Computed values

layered Li2MnO3 (space group C2/m) | PET-OMATPES (remark: or higher) | temperature of full disorder: 4000 K